Calculated properties

gaseous Mo(SiCl3)Br3; PBE0-D3(BJ)//ωB97X-D3(BJ) (remark: the singlet is spin-contaminated, so the true gap may be twice this); ΔE<sub>ST</sub> (singlet minus triplet) 33.9 kJ/mol